the Rh$_2$In$_5$ (31$\bar{1}$) surface (C2/m, No. 12) was studied in r²SCAN+rVV10, where its surface energy γ equals 1.05 J/m². Within r²SCAN, the Ba$_3$MoN$_3$ (10$\bar{1}$1) surface (P6$_3$/m, No. 176) is found to have a surface energy γ of 0.63 J/m². Within Boltzmann equation in r²SCAN+U, with Mo's mass set to 27, MgMo$_2$O$_4$ (Fd$\bar{3}$m, No. 227) (temperature: 300, grain: 50, mass of: Mo, mass: 27.0) (remark: without scattering by spins) is found to have an orientation-averaged phonon thermal conductivity at 300 K from the Boltzmann transport equation using r²SCAN+U and a modified mass for one element of 40.00 W/(m·K), a lattice thermal conductivity along the most conductive direction at 300 K from the Boltzmann transport equation (r2SCAN+U, atomic mass of one element changed) of 40.00 W/(m·K), a lattice thermal conductivity along the least conductive direction at 300 K (BTE, r2SCAN+U, atomic mass of one element modified) of 40.00 W/(m·K), a lattice thermal conductivity anisotropy ratio κ$_{max}$/κ$_{min}$ at 300 K (BTE, r2SCAN+U, one element's mass changed) of 1.00, an average κ$_L$ without isotope scattering at 300 K (r2SCAN+U BTE, one element's mass changed) of 41.72 W/(m·K) and an a-axis lattice thermal conductivity at 300 K (BTE, r2SCAN+U, atomic mass of one element modified) of 40.00 W/(m·K). Within r²SCAN, Co$_3$NiAlGe$_3$ (R3, No. 146) is found to have a heat of formation of -0.19 eV per atom. Y$_3$Co$_2$Ge$_3$ (Cmcm, No. 63) was studied in PBEsol, where its calculated electronic band gap equals 0.00 eV. GaPSe$_2$S$_2$ (P222, No. 16) was studied in r²SCAN, where its volume per atom equals 29.4 A^3/atom. Within r²SCAN, V12CrSi3 (Pmmm) is found to have a volume per atom of 12.8 A^3/atom. Within r²SCAN, Na$_2$LiUO$_4$ (I4/mmm, No. 139) is found to have a heat of formation of -2.68 eV per atom. the MgZnO$_2$ (10$\bar{1}$4) surface (R$\bar{3}$m, No. 166) was studied in r²SCAN, where its surface energy γ equals 0.96 J/m². Within r²SCAN+rVV10, Al$_2$GeTe (I$\bar{4}$2d, No. 122) is found to have a r2SCAN-BTE phonon thermal conductivity at 300 K, maximised over all directions of 23.39 W/(m·K). Within r²SCAN with the coupling to phonons, Pd$_3$PtIn$_4$ (Im$\bar{3}$m, No. 229) is found to have a r2SCAN Sommerfeld coefficient of 9.81 mJ/(mol K²). Within r²SCAN+rVV10, AuBr$_2$ (P$\bar{1}$, No. 2) is found to have a heat of formation of -0.15 eV per atom. Within HSE06, vysotskite (PdS) (P4$_2$/m, No. 84) is found to have a calculated electronic band gap of 0.85 eV. Experiment gives PdS (P42/m) a band gap of 1.6 eV (approximate, n-type). ferroelectric LiTaO$_3$ was studied in r²SCAN, where its lattice thermal conductivity κ$_a$ at 300 K from r2SCAN BTE calculations equals 5.92 W/(m·K), its lattice thermal cond. κ$_{latt}$ ∥ b (T = 300 K, r2SCAN, Boltzmann eq.) equals 5.92 W/(m·K), its lattice thermal conductivity along the c axis at 300 K (BTE, r2SCAN) equals 8.28 W/(m·K), its phonon mean-free-path at a normalised accumulated thermal conductivity of 0.5 at 300 K (Peierls–Boltzmann equation, r²SCAN) equals 20.2 nm, its mean κ$_{lat}$ at 300 K with no phonon–isotope scattering (r2SCAN phonon BTE) equals 6.72 W/(m·K) and its τ$_{4ph}$⁻¹/τ$_{tot}$⁻¹ for heat-carrying modes (r2SCAN-BTE, T = 300 K) equals 7.0 %. As measured, it has a thermal conductivity of 4.2 W/(m K) (single crystal). Within r²SCAN+U, γ-Cu$_2$V$_2$O$_7$ is found to have a phonon mean free path at 50% cumulative lattice thermal conductivity at 300 K (BTE, r2SCAN+U) of 24.4 nm and a four-phonon contribution to the total scattering rate of heat-carrying phonons at 300 K (BTE, r2SCAN+U) of 16.4 %. ZrOSe (P2$_1$3, No. 198) was studied in r²SCAN, where its total magnetic moment per atom equals 0.00 μB per atom. YScS$_2$ (R$\bar{3}$m, No. 166) (gap: HSE06) was studied in an index that was given by hand (remark: with an index that was given by hand), where its reticle-induced offset in best focus between two pitches equals 6.2 nm, its thickness needed to block 193 nm light to OD 3 equals 73 nm, its dense-line contrast of the mask equals 98.8 %, its thin-film refractive index (n) at λ = 193 nm equals 1.90 and its 193 nm k value of the film equals 1.45. RuB$_4$ (Pmmn, No. 59) was studied in r²SCAN, where its electrical resistivity due to phonon scattering at 300 K in the direction of highest conductivity (r²SCAN plus any spin-orbit coupling correction) equals 12.64 micro-ohm cm. tetragonal Sr$_2$NiWO$_6$ was studied in r²SCAN, where its density ρ equals 6.99 g/cc and its energy relative to competing phases equals -28 meV per atom. Measurements on Sr2NiWO6 (tetragonal double perovskite, I4/m) find a density of 6.97 g/cm³ (powder, nanostructure, 292 K, X-ray density, nanocrystalline, 49 nm crystallites, XRD Rietveld refinement). Within r²SCAN+rVV10, the AgZnInSe$_3$ (010) surface (Cm, No. 8) is found to have an E$_{vac}$ − E$_{VBM}$ of 5.74 eV. Within r²SCAN, hexagonal Ge4 Ni6 Tb1 (P-6m2, hexagonal) (remark: 4f levels left out) is found to have a calculated electronic band gap of 0.00 eV. the Nb$_2$Pd$_3$Se$_8$ (100) surface (Pbam, No. 55) was studied in r²SCAN, where its surface energy γ equals 0.19 J/m². Within Boltzmann equation in the hybrid HSE06, Ac$_2$O$_3$ (P$\bar{3}$m1, No. 164) is found to have a fractional contribution of the wave-like channel to κ$_{ph}$ at T = 300 K (BTE, HSE06 force constants) of 6.90 %, a κ$_{lat}$ anisotropy (most conductive over least conductive direction) at T = 300 K in HSE06 of 1.17, a phonon thermal conductivity κ$_{ph}$ at 300 K in the direction of poorest heat conduction, calculated with HSE06 of 2.75 W/(m·K), a mean relative phonon linewidth at 300 K (HSE06) of 4.1 % and an average κ$_L$ at 300 K (HSE06, BTE) of 3.06 W/(m·K). Na4PbO4 (P-1) was studied in r²SCAN, where its density ρ equals 4.34 g/cc, its energy relative to competing phases equals 22 meV per atom and its cohesive energy equals 3.49 eV per atom.